Computed values

trigonal CaZn$_2$P$_2$ (0001)/hexagonal WS$_2$ (0001)
functional: r²SCAN+rVV10 with HSE06 band edges
barrier height for holes going from CaZn$_2$P$_2$ to WS$_2$: 0.68 eV
barrier height for electrons going from WS$_2$ to CaZn$_2$P$_2$: 0.67 eV